First-principles data

- SrCa2Ga (P4/mmm, #123): PBEsol atomic volume 34.2 Å³ per atom